Computed values

orthorhombic ordered In0.875Al0.125P (space group #42); DFT-LDA; E_form -0.3 eV per atom
trigonal Ba2SrV3O9 (space group #164); SCAN+rVV10 (remark: doubtful: it includes the strain energy of another functional's geometry); E_form -3.1 eV per atom
monoclinic Bi3GaS3Te3 (space group #6); LAK (remark: doubtful: it includes the strain energy of another functional's geometry); E_form -0.3 eV per atom
monoclinic AuCu4Ag2In2 (space group #12); HSE06 hybrid DFT; E_form -0.1 eV per atom
rhombohedral Cu2Ni3Ge2 (space group #166); r²SCAN+rVV10; E_form -0.1 eV per atom
Zr4AgZn (space group P4/mmm); DFT-LDA (remark: doubtful: it includes the strain energy of another functional's geometry); E_form -0.1 eV per atom
Hg3SSe2 (space group Cc); DFT (PBEsol); E_form -0.2 eV per atom
tetragonal HfCoGe2 (space group #129); DFT-LDA (remark: doubtful: it includes the strain energy of another functional's geometry); E_form -0.6 eV per atom
tetragonal Rh3BSn (space group #127); HSE06 hybrid DFT (remark: doubtful: it includes the strain energy of another functional's geometry); E_form -0.6 eV per atom
UBiTe (space group P4/nmm); SevenNet-0 (machine-learned potential); E_form -0.4 eV per atom
hexagonal Hf6HgBiPb (space group #174); r2SCAN meta-GGA; E_form -0.1 eV per atom
monoclinic Hf2TiSnS6Se2 (space group #8); HSE06+D3(BJ) (remark: doubtful: it includes the strain energy of another functional's geometry); E_form -1.3 eV per atom
orthorhombic Y3Ni2Si2 (space group #71); DFT-LDA (remark: doubtful: it includes the strain energy of another functional's geometry); E_form -0.7 eV per atom
HfTe2Cl2 (space group C2/m); DFT (PBEsol); E_form -1.1 eV per atom
Ti8PbSi3N4 (space group R-3m); DFT (PBEsol); E_form -1.2 eV per atom
monoclinic K2CeCu2S4 (space group #12); r2SCAN meta-GGA; E_form -1.4 eV per atom